Calculated properties

1. nickel disilicide [Fm$\bar{3}$m]: DFT (PBEsol) heat of formation -0.5 eV/atom [experiment: formation enthalpy -0.299 eV/atom (CaF2 type)]
2. ordered Mg$_{0.5}$Zn$_{0.5}$Cl$_{2}$ [P$\bar{4}$m2], uniaxial strain ∥ [110]: -2%: PET-MAD-S 1.6+D3(BJ) (machine-learned potential) strain energy 0.362 meV/atom, uniaxial stress (tension positive) -0.208 GPa
3. wurtzite CuCl [P63mc]: MACE-MPA-0+D3(BJ) (machine-learned potential) lowest optical phonon frequency at Γ (imaginary shown as negative) 28.97 1/cm
4. HfSSe [P2/m]: optB88-vdW volume per atom 24 A^3/atom
5. Sc$_{2}$Y$_{2}$AlN$_{5}$ [R3m]: DFT (PBE) volume per atom 12 A^3/atom
6. Lu$_{2}$YSc$_{3}$O$_{9}$ [P3m1]: r2SCAN meta-GGA heat of formation -3.8 eV/atom
7. HgIn$_{2}$Te$_{4}$ [I$\bar{4}$]: PBEsol0 theoretical minimum direct energy gap 1.725 eV [experiment: band gap 0.86 eV (defect chalcopyrite, 298 K, structure assignment uncertain)]
8. TaNbP2 [Cm]: DFT (PBEsol) lowest optical phonon frequency at Γ (imaginary shown as negative) 134.7 1/cm
9. lanthanum platinum bismuthide [F$\bar{4}$3m], same cell size and shape as LuPtBi: HSE06 hybrid DFT theoretical VBM–CBM gap 1.0 eV
10. ordered ScIn$_{0.5}$Al$_{0.5}$O$_{3}$ [R3]: DFT (PBE) heat of formation -2.9 eV/atom
11. CaMgGe$_{2}$Si$_{2}$ [R3m], uniaxial strain ∥ [1$\bar{1}$00]: -4.5%: DFT (PBE) theoretical VBM–CBM gap 0.0 eV
12. ordered Sn$_{0.2}$Si$_{0.8}$C [P3m1]: DFT (PBEsol) volume per atom 11 A^3/atom
13. tetragonal scheelite KO$_{4}$I: DFT (PBE) mass density 3.425 g/cm3, mean distance to the closest neighbouring atom 1.978 Å, cell parameter a 5.864 Å, c-axis lattice parameter 12.97 Å, ⟨d⟩ from the K site to its 8 NNs 2.893 Å [experiment: density 3.62 g/cm³ (tetragonal, 298 K), a = 5.75, c = 12.63 Å (tetragonal)]
14. copper silver sulfide [Cmcm], ε$_{biax}$ = -3.6% in the (010) plane, all other strains zero: DFT-LDA (remark: doubtful: it relaxed to a cell whose proportions differ from the given one's by over 8%) lowest optical phonon frequency at Γ (imaginary shown as negative) 36.95 1/cm
15. ordered Si$_{1.5}$Ge$_{0.5}$C [I$\bar{4}$m2], uniaxial strain ∥ [110]: -1.6%: vdW-DF DOS within ~0.2 eV of E$_{F}$ 0.190 states/eV per atom
16. GdZrBi$_{4}$ [Pnnm]: PBE+U cell parameter a 11.04 Å, cell parameter along the b axis 15.58 Å, c-axis lattice parameter 4.166 Å